Relaxed structures from a DFT study of these cases:
- N on O's site with added H near the interface of amorphous SiO2 on β-Ga2O3(-201)
- N on O's site near the interface of amorphous SiO2 on β-Ga2O3(-201)

They can include metastable forms and reference structures, such as a clean host or a free molecule. Learned potentials proposed many of the starting structures, and made any amorphous part.

A periodic cell (Ga60NO155Si33, charge +3), relaxed in r2SCAN:
249
Lattice="10.5862 0 0 0.3246 10.5813 0 0 0 27.0751" pbc="T T T"
Ga 4.106 6.842 0.307
Ga 8 0.608 0.365
Ga 10.279 2.902 0.621
Ga 1.763 4.782 0.681
O 9.781 1.127 0.853
O 3.519 5.177 0.884
O 5.831 7.183 0.912
O 8.06 9.416 0.918
O 1.435 3.052 1.141
O 8.971 6.533 1.055
O 2.077 0.358 1.218
Ga 6.383 8.855 1.297
O 10.77 8.891 1.275
O 6.95 1.661 1.422
O 3.05 8.01 1.389
O 4.131 2.413 1.52
O 6.301 4.497 1.504
O 5.146 10.134 1.511
O 9.091 3.862 1.591
O 0.852 5.986 1.712
Ga 0.157 0.097 2.272
Ga 7.471 3.244 2.32
Ga 4.543 4.143 2.26
Ga 9.044 8.482 2.284
Ga 5.341 1.211 2.353
Ga 2.455 2.105 2.423
Ga 6.608 6.152 2.354
Ga 1.48 7.575 2.421
Ga 3.531 9.627 2.391
Ga 9.706 5.476 2.537
O 7.206 8.017 2.989
O 0.794 1.534 3.336
O 1.728 9.337 3.328
O 9.543 10.068 3.284
O 2.99 3.689 3.431
O 5.093 5.707 3.41
O 10.047 7.302 3.428
O 3.511 0.775 3.457
O 5.785 2.903 3.462
O 7.965 5.322 3.46
O 6.371 0.127 3.662
O 8.529 2.301 3.687
O 4.537 8.578 3.69
O 10.717 4.407 3.762
O 2.319 6.567 3.808
Ga 8.051 0.613 4.181
Ga 10.235 2.704 4.206
Ga 1.845 4.848 4.242
Ga 4.046 6.912 4.268
Ga 6.203 9.062 4.265
Ga 1.573 9.441 5.212
Ga 3.439 0.965 5.301
Ga 5.613 3.109 5.275
Ga 7.793 5.252 5.302
Ga 9.96 7.342 5.291
O 5.111 1.443 5.902
O 7.294 3.584 5.893
O 9.471 5.684 5.93
O 1.049 7.801 5.88
O 3.231 9.881 5.876
O 0.087 0.052 6.012
O 6.609 6.454 6.036
O 8.753 8.532 6.021
O 7.91 0.734 6.066
O 2.282 2.17 6.087
O 10.107 2.836 6.087
O 4.461 4.285 6.094
O 1.69 4.947 6.117
O 3.869 7.07 6.121
O 6.039 9.2 6.1
Ga 9.426 10.055 7.023
Ga 6.125 0.379 7.125
Ga 0.727 1.577 7.054
Ga 8.329 2.482 7.074
Ga 2.906 3.706 7.106
Ga 10.521 4.577 7.119
Ga 5.074 5.833 7.087
Ga 2.098 6.702 7.101
Ga 7.229 7.955 7.114
Ga 4.26 8.839 7.123
O 9.545 1.214 8.064
O 3.298 5.447 8.123
O 5.481 7.593 8.112
O 7.635 9.717 8.119
O 6.804 1.899 8.19
O 1.117 3.338 8.167
O 8.971 3.964 8.203
O 0.553 6.109 8.17
O 2.724 8.231 8.151
O 4.881 10.389 8.157
O 6.112 4.785 8.332
O 10.438 8.983 8.278
O 1.701 0.542 8.375
O 3.914 2.661 8.397
O 8.256 6.869 8.356
Ga 5.611 3.114 8.89
Ga 7.798 5.18 8.914
Ga 9.957 7.317 8.861
Ga 1.539 9.421 8.86
Ga 3.396 0.987 8.977
Ga 9.468 1.251 9.878
Ga 0.974 3.466 10.017
Ga 3.151 5.575 9.96
Ga 5.328 7.72 9.953
Ga 7.457 9.88 9.978
O 9.213 10.203 10.424
O 4.833 6.036 10.495
O 7.022 8.172 10.504
O 0.467 1.796 10.63
O 2.637 3.938 10.642
O 2.03 6.836 10.707
O 1.346 9.499 10.732
O 3.184 1.193 10.822
O 5.625 3.326 10.771
O 7.669 5.254 10.812
O 9.821 7.367 10.755
O 4.268 8.955 10.762
O 5.986 0.403 10.906
O 10.397 4.613 10.941
N 8.49 2.352 11.194
Ga 8.019 7.054 11.627
Ga 0.555 6.209 11.673
Ga 2.698 8.41 11.696
Ga 10.252 9.209 11.673
Ga 5.762 5.018 11.804
Ga 1.549 0.716 11.926
Ga 6.235 2.004 11.923
Ga 3.498 2.881 12.044
Ga 8.839 4.164 11.99
Ga 4.7 10.48 11.978
O 8.09 1.469 12.196
O 8.696 8.726 12.633
O 6.378 6.59 12.661
O 2.999 10.014 12.727
O 10.462 0.183 12.751
O 0.726 7.854 12.846
O 4.731 1.63 12.863
O 4.233 4.47 12.864
O 3.582 7.287 12.941
O 1.945 2.327 12.979
O 1.462 5.193 13.015
O 8.982 5.901 12.969
O 6.918 3.711 13.104
O 5.789 9.436 13.417
O 9.758 3.15 13.466
Ga 9.449 1.378 13.608
Ga 5.217 7.661 13.65
Ga 3.115 5.705 13.681
Ga 0.922 3.612 13.788
Ga 7.471 9.028 13.851
Si 8.565 6.33 14.535
Si 0.648 7.793 14.478
Si 6.969 3.75 14.76
O 7.513 7.532 14.82
O 0.872 9.304 14.978
O 1.823 6.836 15.064
O 9.947 7.005 15.082
O 7.572 2.249 15.172
O 7.965 4.965 15.189
O 4.787 7.217 15.336
O 9.289 0.445 15.4
O 5.557 3.872 15.543
O 0.817 4.212 15.503
O 3.224 5.11 15.703
Si 1.602 5.5 16.027
Si 0.54 10.407 16.086
O 1.136 1.144 16.228
Si 8.043 1.186 16.314
O 3.266 2.719 16.394
Si 4.225 4.011 16.449
Si 4.786 7.966 16.737
O 6.895 0.178 16.791
O 3.836 9.305 16.818
O 6.314 8.403 17.12
Si 2.116 1.991 17.273
O 1.016 6 17.406
O 8.867 1.766 17.532
O 0.389 9.617 17.452
O 4.181 7.03 17.922
O 4.514 4.476 17.97
Si 6.714 9.693 17.995
O 7.998 4.103 18.134
O 2.966 1.002 18.188
O 1.296 2.96 18.274
Si 3.755 10.058 18.271
O 9.106 6.367 18.61
Si 8.409 2.691 18.791
Si 4.838 5.859 18.817
O 6.434 6.123 18.802
Si 10.723 6.264 18.756
O 5.324 10.09 18.773
Si 0.911 9.219 18.964
O 7.96 9.468 18.999
Si 7.856 5.433 19.064
O 2.512 9.404 19.107
O 0.634 7.678 19.304
O 7.074 2.063 19.453
O 9.699 2.77 19.744
Si 0.6 3.422 19.69
O 0.49 5.033 19.718
O 10.476 10.118 19.851
O 4.245 5.896 20.314
Si 8.937 9.751 20.289
O 7.89 4.939 20.599
Si 6.869 1.516 20.989
O 1.383 3.018 21.016
O 7.985 0.375 21.13
O 5.384 0.912 21.171
O 9.068 8.5 21.301
O 3.244 10.276 21.698
Si 4.342 5.574 21.927
O 7.273 2.715 21.982
Si 7.26 4.332 21.977
Si 4.085 0.793 22.133
O 5.7 4.718 22.11
O 3.481 2.267 22.245
Si 2.28 3.319 22.333
O 2.981 4.776 22.314
O 0.845 8.771 22.53
Si 9.789 8.616 22.764
Si 2.118 9.764 22.816
O 4.473 6.849 22.926
O 8.216 4.885 23.146
O 1.148 0.565 23.321
O 9.232 9.963 23.496
O 4.602 0.414 23.617
O 9.291 7.303 23.571
O 1.376 3.099 23.686
O 3.038 9.176 24.006
Si 8.233 6.181 24.115
O 6.699 6.614 24.252
Si 0.851 1.725 24.378
Si 5.184 7.138 24.387
Si 4.378 9.876 24.628
O 9.856 1.596 24.716
O 5.465 8.71 24.741
Si 8.951 0.225 24.873
O 8.692 5.762 25.597
O 4.248 6.606 25.589
O 7.632 0.694 25.659
O 1.582 1.454 25.826
O 9.911 9.713 25.918
O 4.043 10.539 26.075
O 10.799 7.231 26.306
O 1.796 9.38 26.34
Si 2.224 0.198 26.645
O 10.712 4.638 26.716
Si 9.765 6.037 26.743
Si 0.358 8.784 26.686

A periodic cell (Ga60NO155Si33, charge +1), relaxed in r2SCAN:
249
Lattice="10.5862 0 0 0.3246 10.5813 0 0 0 27.0751" pbc="T T T"
Ga 4.113 6.824 0.306
Ga 8.009 0.586 0.371
Ga 10.279 2.886 0.634
Ga 1.779 4.752 0.691
O 9.797 1.103 0.837
O 3.531 5.154 0.858
O 5.835 7.162 0.909
O 8.063 9.384 0.886
O 8.994 6.538 1.046
O 1.436 3.024 1.14
O 2.082 0.323 1.224
Ga 6.391 8.829 1.314
O 10.787 8.878 1.255
O 6.958 1.626 1.421
O 3.05 7.987 1.386
O 4.127 2.369 1.486
O 6.306 4.469 1.47
O 5.145 10.098 1.521
O 9.088 3.854 1.578
O 0.853 5.966 1.69
Ga 4.571 4.078 2.228
Ga 9.058 8.434 2.245
Ga 0.175 0.065 2.265
Ga 5.328 1.199 2.339
Ga 7.457 3.229 2.303
Ga 6.593 6.098 2.34
Ga 2.489 2.083 2.416
Ga 1.499 7.529 2.434
Ga 3.54 9.591 2.417
Ga 9.713 5.452 2.533
O 7.219 7.986 2.973
O 9.546 10.033 3.243
O 0.809 1.501 3.325
O 1.729 9.295 3.332
O 3.001 3.657 3.431
O 5.098 5.661 3.415
O 10.065 7.275 3.412
O 3.5 0.727 3.47
O 5.795 2.86 3.463
O 7.974 5.311 3.452
O 6.366 0.085 3.642
O 8.542 2.27 3.656
O 0.148 4.376 3.744
O 4.546 8.522 3.689
O 2.331 6.522 3.809
Ga 8.05 0.581 4.127
Ga 10.244 2.672 4.177
Ga 1.862 4.802 4.253
Ga 4.058 6.856 4.283
Ga 6.211 9.021 4.253
Ga 1.57 9.397 5.22
Ga 3.429 0.92 5.309
Ga 5.602 3.072 5.263
Ga 7.787 5.218 5.29
Ga 9.954 7.304 5.274
O 5.105 1.403 5.894
O 7.294 3.545 5.865
O 9.474 5.64 5.903
O 1.034 7.761 5.879
O 3.233 9.827 5.872
O 0.091 0.019 6.011
O 7.915 0.677 6.005
O 6.589 6.401 6.032
O 8.739 8.49 5.986
O 2.309 2.129 6.14
O 10.124 2.801 6.058
O 4.459 4.232 6.123
O 1.697 4.9 6.123
O 3.855 7.008 6.132
O 6.02 9.14 6.084
Ga 8.35 2.433 6.995
Ga 9.413 10.023 6.998
Ga 6.122 0.314 7.07
Ga 0.72 1.546 7.079
Ga 10.53 4.538 7.099
Ga 5.073 5.771 7.124
Ga 2.092 6.653 7.098
Ga 7.213 7.902 7.098
Ga 4.238 8.78 7.139
Ga 2.928 3.658 7.167
O 9.517 1.198 8.038
O 6.869 1.79 8.122
O 5.438 7.516 8.12
O 2.675 8.197 8.132
O 7.612 9.642 8.065
O 4.881 10.34 8.144
O 1.116 3.305 8.176
O 8.981 3.923 8.173
O 3.278 5.394 8.155
O 0.544 6.07 8.153
O 1.713 0.506 8.35
O 6.143 4.695 8.331
O 8.258 6.818 8.298
O 10.388 8.979 8.283
O 4.004 2.629 8.495
Ga 9.947 7.285 8.821
Ga 1.506 9.408 8.848
Ga 5.752 2.993 8.935
Ga 7.819 5.145 8.914
Ga 3.4 0.944 8.978
Ga 9.15 1.451 9.83
Ga 7.308 9.818 9.898
Ga 0.85 3.43 10.03
Ga 3.1 5.473 10.004
Ga 5.218 7.595 9.982
O 6.92 8.105 10.422
O 4.819 5.859 10.496
O 8.96 10.409 10.46
O 0.17 1.839 10.619
O 2.546 3.835 10.644
O 9.802 7.381 10.684
O 4.091 8.827 10.705
O 1.227 9.488 10.687
O 3.021 1.12 10.794
O 7.939 2.772 10.826
N 6.383 3.051 10.802
O 7.695 5.355 10.786
O 1.989 6.744 10.765
O 5.82 0.255 10.87
O 10.311 4.607 10.983
Ga 10.102 9.239 11.524
Ga 7.944 7.082 11.607
Ga 0.445 6.213 11.711
Ga 1.346 0.642 11.842
Ga 5.851 4.867 11.811
Ga 2.588 8.313 11.779
Ga 4.516 10.355 11.94
Ga 8.714 4.197 12.025
Ga 6.248 1.644 12.092
Ga 3.339 2.731 12.06
O 8.594 8.681 12.464
O 10.286 0.134 12.669
O 4.226 4.304 12.734
O 6.339 6.478 12.653
O 2.82 9.962 12.691
O 4.582 1.54 12.806
O 0.689 7.88 12.822
O 1.773 2.244 12.956
O 1.415 5.14 13.005
O 8.975 5.992 12.99
O 3.61 7.222 13.014
O 7.021 3.806 13.239
O 5.587 9.37 13.225
O 7.423 0.756 13.326
O 9.603 3.018 13.294
Ga 9.179 1.252 13.508
Ga 3.129 5.578 13.521
Ga 7.368 9.489 13.512
Ga 0.746 3.559 13.711
Ga 5.322 7.605 13.739
Si 8.406 6.646 14.45
Si 0.551 7.946 14.454
O 7.333 7.884 14.537
Si 6.998 3.982 14.876
O 0.872 9.457 14.923
O 9.742 7.364 15.049
O 1.615 6.918 15.085
O 7.826 5.34 15.25
O 0.652 4.229 15.41
O 4.804 7.225 15.437
O 9.308 0.605 15.464
O 7.639 2.615 15.526
O 5.494 4.066 15.502
O 3.096 5.153 15.546
Si 1.459 5.522 15.903
Si 0.532 10.524 16.066
O 1.177 1.216 16.275
Si 8.095 1.347 16.4
O 3.24 2.843 16.407
Si 4.154 4.168 16.384
O 6.913 0.349 16.849
Si 4.846 8.073 16.766
O 3.913 9.43 16.802
O 6.383 8.513 17.124
Si 2.139 2.072 17.304
O 0.953 5.903 17.362
O 0.413 9.674 17.41
O 8.949 1.739 17.691
O 4.408 4.669 17.9
O 4.24 7.237 18.034
Si 6.763 9.813 17.991
O 3.049 1.117 18.204
O 8.08 4.136 18.157
O 1.298 3.004 18.326
Si 3.812 10.163 18.261
Si 10.746 6.292 18.723
O 9.123 6.428 18.653
Si 4.843 5.967 18.815
O 6.452 6.13 18.77
O 5.371 10.178 18.792
Si 8.461 2.738 18.865
Si 0.959 9.269 18.899
O 8 9.551 19.007
Si 7.88 5.471 19.067
O 2.549 9.507 19.07
O 0.718 7.712 19.198
O 7.093 2.168 19.524
Si 0.626 3.497 19.736
O 0.527 5.11 19.748
O 10.541 10.137 19.835
O 9.723 2.861 19.852
O 4.291 5.929 20.331
Si 8.998 9.809 20.274
O 7.884 4.985 20.607
Si 6.933 1.561 21.037
O 8.087 0.451 21.124
O 1.414 3.094 21.058
O 5.473 0.906 21.244
O 9.113 8.556 21.292
O 3.309 10.301 21.704
Si 4.388 5.614 21.942
O 7.321 2.753 22.046
Si 7.295 4.372 21.997
O 5.733 4.742 22.145
Si 4.135 0.829 22.154
O 3.542 2.312 22.188
O 3.032 4.817 22.35
Si 2.341 3.357 22.354
O 0.892 8.801 22.523
Si 9.832 8.662 22.755
Si 2.169 9.791 22.811
O 4.524 6.898 22.921
O 8.271 4.937 23.14
O 1.198 0.598 23.298
O 9.286 10.013 23.482
O 9.327 7.353 23.564
O 4.581 0.502 23.67
O 1.466 3.11 23.721
O 3.077 9.201 24.007
Si 8.277 6.226 24.12
O 6.74 6.644 24.253
Si 0.923 1.731 24.395
Si 5.228 7.183 24.39
Si 4.416 9.9 24.64
O 9.93 1.607 24.739
O 5.532 8.762 24.68
Si 9.007 0.241 24.882
O 8.737 5.791 25.59
O 4.286 6.658 25.58
O 7.686 0.712 25.654
O 1.666 1.434 25.821
O 9.947 9.69 25.892
O 4.09 10.497 26.111
O 0.258 7.217 26.295
O 1.826 9.371 26.323
Si 2.268 0.173 26.663
O 0.141 4.62 26.706
Si 0.394 8.77 26.677
Si 9.807 6.032 26.753

A periodic cell (Ga60NO155Si33, charge +1), relaxed in HSE06:
249
Lattice="10.5862 0 0 0.3246 10.5813 0 0 0 27.0751" pbc="T T T"
Ga 4.108 6.828 0.309
Ga 8.001 0.591 0.363
Ga 10.266 2.899 0.649
Ga 1.763 4.762 0.693
O 9.78 1.12 0.838
O 3.513 5.163 0.852
O 5.821 7.172 0.923
O 8.05 9.397 0.892
O 8.988 6.549 1.049
O 1.425 3.032 1.132
O 2.068 0.325 1.218
Ga 6.383 8.837 1.318
O 10.776 8.886 1.258
O 6.947 1.634 1.409
O 3.042 7.993 1.389
O 4.114 2.378 1.491
O 6.292 4.479 1.478
O 5.136 10.104 1.531
O 9.074 3.867 1.585
O 0.839 5.977 1.69
Ga 4.556 4.086 2.221
Ga 0.161 0.076 2.263
Ga 5.319 1.209 2.328
Ga 7.442 3.232 2.291
Ga 6.575 6.105 2.348
Ga 9.045 8.447 2.251
Ga 2.475 2.095 2.414
Ga 1.49 7.54 2.428
Ga 3.525 9.603 2.416
Ga 9.697 5.466 2.536
O 7.205 8.004 2.973
O 9.534 10.046 3.235
O 0.787 1.518 3.312
O 1.714 9.303 3.333
O 2.981 3.673 3.419
O 5.076 5.673 3.408
O 10.046 7.284 3.414
O 3.473 0.739 3.468
O 5.784 2.867 3.453
O 7.96 5.333 3.456
O 6.357 0.099 3.636
O 8.53 2.278 3.652
O 0.134 4.383 3.742
O 4.532 8.534 3.686
O 2.316 6.529 3.802
Ga 8.04 0.59 4.122
Ga 10.228 2.683 4.179
Ga 1.845 4.813 4.248
Ga 6.193 9.039 4.243
Ga 4.039 6.872 4.27
Ga 1.562 9.4 5.223
Ga 3.413 0.925 5.308
Ga 5.599 3.068 5.251
Ga 7.781 5.218 5.292
Ga 9.95 7.301 5.276
O 5.094 1.401 5.877
O 7.287 3.545 5.858
O 9.467 5.638 5.901
O 1.032 7.76 5.868
O 3.227 9.829 5.863
O 0.091 0.018 6.03
O 7.921 0.67 5.995
O 6.588 6.408 6.024
O 8.748 8.484 6
O 2.294 2.126 6.148
O 10.113 2.802 6.062
O 4.46 4.222 6.128
O 1.689 4.902 6.119
O 3.847 7.013 6.12
O 6.023 9.141 6.073
Ga 6.116 0.299 7.047
Ga 8.353 2.427 6.991
Ga 9.411 10.025 7.008
Ga 0.705 1.548 7.097
Ga 2.904 3.67 7.148
Ga 10.51 4.54 7.114
Ga 5.059 5.793 7.092
Ga 2.082 6.659 7.099
Ga 7.217 7.901 7.088
Ga 4.228 8.789 7.139
O 9.496 1.205 8.061
O 6.843 1.792 8.06
O 3.271 5.402 8.149
O 0.534 6.075 8.14
O 5.434 7.529 8.109
O 2.667 8.206 8.12
O 7.614 9.641 8.055
O 4.87 10.353 8.115
O 1.097 3.31 8.178
O 8.945 3.932 8.177
O 6.124 4.737 8.301
O 8.256 6.813 8.3
O 10.395 8.967 8.279
O 1.709 0.507 8.358
O 3.979 2.64 8.477
Ga 5.732 3.021 8.767
Ga 9.942 7.282 8.821
Ga 7.791 5.155 8.93
Ga 1.5 9.41 8.852
Ga 3.399 0.948 8.962
Ga 9.114 1.456 9.875
Ga 7.388 9.767 9.9
Ga 0.865 3.399 10.04
Ga 3.117 5.466 10
Ga 5.256 7.588 9.973
O 6.966 8.063 10.407
O 9.045 10.336 10.439
O 4.842 5.851 10.496
O 0.194 1.805 10.616
O 6.425 3.127 10.571
O 2.565 3.828 10.632
O 9.824 7.344 10.685
O 4.154 8.824 10.711
O 1.273 9.454 10.696
O 5.912 0.241 10.84
O 3.072 1.121 10.782
O 7.652 5.323 10.809
O 2.021 6.731 10.781
N 7.788 2.563 10.979
O 10.311 4.573 10.982
Ga 7.982 7.058 11.623
Ga 10.149 9.214 11.555
Ga 0.46 6.189 11.697
Ga 1.394 0.651 11.838
Ga 2.636 8.333 11.759
Ga 5.825 4.97 11.9
Ga 4.6 10.393 11.911
Ga 3.415 2.743 12.033
Ga 8.689 4.09 11.964
Ga 6.502 1.559 12.056
O 8.622 8.653 12.471
O 10.35 0.119 12.681
O 4.775 1.623 12.662
O 4.212 4.355 12.738
O 6.34 6.56 12.676
O 2.897 9.99 12.666
O 0.694 7.868 12.828
O 1.844 2.258 12.938
O 1.411 5.134 13
O 8.953 5.955 12.984
O 3.609 7.24 13.025
O 6.935 3.835 13.212
O 5.636 9.402 13.235
O 9.619 2.977 13.301
O 7.504 0.666 13.441
Ga 3.1 5.609 13.546
Ga 9.247 1.204 13.562
Ga 7.42 9.432 13.569
Ga 0.761 3.542 13.686
Ga 5.296 7.663 13.753
Si 8.412 6.605 14.444
Si 0.552 7.912 14.456
O 7.37 7.861 14.586
Si 6.968 3.964 14.856
O 9.764 7.293 15.047
O 0.854 9.418 14.956
O 1.63 6.884 15.069
O 7.816 5.302 15.235
O 0.682 4.199 15.394
O 4.8 7.263 15.447
O 9.344 0.61 15.508
O 7.625 2.596 15.491
O 5.484 4.048 15.52
O 3.1 5.145 15.572
Si 1.457 5.498 15.905
Si 0.551 10.499 16.097
O 1.214 1.177 16.3
Si 8.095 1.354 16.398
O 3.25 2.837 16.444
Si 4.156 4.163 16.409
Si 4.853 8.084 16.789
O 3.92 9.435 16.834
O 6.927 0.348 16.862
O 6.388 8.521 17.141
Si 2.154 2.052 17.33
O 0.926 5.894 17.348
O 0.427 9.662 17.441
O 8.928 1.777 17.687
O 4.428 4.674 17.917
O 4.254 7.236 18.048
Si 6.772 9.818 18.006
O 3.064 1.112 18.241
O 8.055 4.149 18.187
O 1.298 2.978 18.34
Si 3.823 10.159 18.293
Si 10.75 6.282 18.726
O 9.13 6.422 18.686
Si 4.852 5.97 18.835
O 6.457 6.147 18.815
O 5.383 10.177 18.812
Si 8.447 2.751 18.879
Si 0.972 9.253 18.923
O 8.005 9.555 19.022
Si 7.88 5.479 19.103
O 2.558 9.503 19.095
O 0.741 7.692 19.2
O 7.094 2.165 19.549
Si 0.625 3.487 19.739
O 0.546 5.098 19.738
O 9.72 2.866 19.851
O 10.546 10.113 19.854
O 4.289 5.923 20.345
Si 9.001 9.803 20.289
O 7.89 4.983 20.637
O 8.095 0.448 21.137
Si 6.94 1.555 21.058
O 1.402 3.094 21.067
O 5.485 0.895 21.273
O 9.11 8.55 21.305
O 3.321 10.286 21.716
Si 7.294 4.364 22.019
Si 4.39 5.604 21.951
O 7.322 2.747 22.066
Si 4.135 0.823 22.163
O 3.535 2.301 22.167
O 5.732 4.734 22.154
Si 2.341 3.349 22.353
O 3.036 4.804 22.356
O 0.895 8.794 22.527
Si 9.838 8.649 22.762
Si 2.171 9.784 22.813
O 4.524 6.886 22.929
O 8.263 4.926 23.166
O 1.202 0.594 23.285
O 9.29 9.992 23.495
O 9.336 7.336 23.561
O 4.559 0.513 23.687
O 1.473 3.098 23.721
O 3.07 9.198 24.014
Si 8.278 6.226 24.128
O 6.747 6.662 24.25
Si 0.926 1.719 24.385
Si 5.232 7.186 24.39
Si 4.405 9.899 24.643
O 9.934 1.595 24.723
O 5.525 8.768 24.665
Si 9.007 0.239 24.881
O 7.69 0.721 25.646
O 8.728 5.802 25.602
O 4.301 6.667 25.586
O 1.665 1.42 25.809
O 9.937 9.702 25.908
O 4.08 10.482 26.118
O 0.243 7.226 26.3
O 1.813 9.368 26.324
Si 2.258 0.166 26.662
O 10.713 4.63 26.715
Si 0.381 8.775 26.685
Si 9.799 6.04 26.763
